First-principles data

ordered LiMg0.5Cd0.5 [Fm-3m] / r2SCAN / solar absorptance of a flat surface 21 % / plasmonic quality factor −ε_1/ε_2 at 633 nm 0.89 / 633 nm reflectivity 68 % / light transmittance τ_v of a layer of thickness 10 nm under daylight illumination 26 % / polarization-dependent reflectance difference (633 nm) 0 points / intermediate-to-maximum principal plasma frequency ratio 1
ScAsPo [P4/nmm] / r²SCAN+rVV10 / mean atomic volume 25.2 Å³ per atom
NaBaP [P-62m] / HSE06 / calculated minimum direct band gap 1.55 eV
GaBP2 [R3m] / r2SCAN / net spin moment 0.00 μB per atom